{"compound": "amorphous In-Ga-Zn-O (In:Ga:Zn = 2:1:1)", "system": "O atom (bonded to 2 In and 1 Ga; 3.79 Å from the defect) at an O vacancy holding one H (charge +1; as H on metal; the missing O was bonded to 4 In; nearest metals In at 2.0 Å, In at 2.3 Å, In at 2.5 Å, In at 2.7 Å and In at 3.6 Å)", "method": "LAK on r2SCAN geometries", "remark": "such values missed their lab check; a learned potential made the glass", "quadrupole coupling C_Q of ¹⁷O [MHz]": 3.28}
{"compound": "CH3NH2 adsorbed on Mo/Si-terminated tetragonal MoSi2(110)", "method": "detailed balance with unit sticking on r2SCAN+rVV10//rev-vdW-DF2", "remark": "the same calculation in rev-vdW-DF2 missed its lab check on binding energies", "log10 of the desorption rate constant in s⁻¹ (200 °C)": 2.4, "log10 of the desorption rate constant in s⁻¹ (300 °C)": 4.8, "log10 of the desorption rate constant in s⁻¹ (400 °C)": 6.5}
{"compound": "a-InGaO (In:Ga = 1:1)", "system": "O atom (neighbours Ga at 1.89 Å (which has 4 O), In at 2.05 Å (4 O), In at 2.10 Å (5 O); 2.53 Å from the defect) at an O vacancy (charge +2; the missing O was bonded to 3 In and 1 Ga; nearest metals In at 2.2 Å, Ga at 2.3 Å, In at 2.5 Å, In at 2.6 Å and Ga at 3.8 Å), 1 eV smearing, energy calibration from the experimental ZnO peak position", "method": "LAK with a full core hole on r2SCAN geometries", "remark": "such values missed their lab check; a learned potential made the glass", "onset of the O K-edge absorption (where the cross-section reaches 0.25 Mb) [eV]": 531.90, "centroid of the O K-edge absorption (over 528 to 548 eV) [eV]": 538.39, "peak energy of the O K-edge absorption (1st of 4 peaks) [eV]": 533.2, "peak energy of the O K-edge absorption (2nd of 4 peaks) [eV]": 535.3, "peak energy of the O K-edge absorption (3rd of 4 peaks) [eV]": 537.7, "peak energy of the O K-edge absorption (4th of 4 peaks) [eV]": 544.0}
{"compound": "phenol adsorbed on Ir(111), with a quarter layer of O in fcc hollows (2×2)", "system": "adsorbed as the whole molecule, 0.98 per square nanometre", "method": "vdW-DF2", "remark": "a bond of the surface opens", "shortest bond from adsorbate C to surface O [Å]": 1.40}